DFT results

Compound	Space group	Method	Elastic stiffness constant C44 [GPa]	Hill-averaged Poisson ratio	Polycrystalline longitudinal sound velocity [km s⁻¹]	Polycrystalline transverse sound velocity [km s⁻¹]	θ_D^el [K]
Ca2LaIrO6 (calcium lanthanum iridium oxide)	R-3, No. 148	MACE-MPA-0 (machine-learned potential)	44.19	0.327	5.551	2.815	386.4